| formula | space group | method | remark | result |
|---|---|---|---|---|
| CdSnS2 | R3m | DFT-r2SCAN | - | directionally averaged hole effective mass (harmonic mean) 0.814 m0 |
| monoclinic ordered Ba0.5Ca0.5ZrO3 | Pm | MACE-MPA-0 (machine-learned potential) | doubtful | isotropic shear modulus μ (Hill approximation) 51.00 GPa; Hill-averaged Young's modulus 135.1 GPa; νH 0.324; polycrystalline P-wave velocity 6.269 km/s; transverse wave speed cT in a polycrystalline solid 3.197 km/s; θD^el 430.8 K |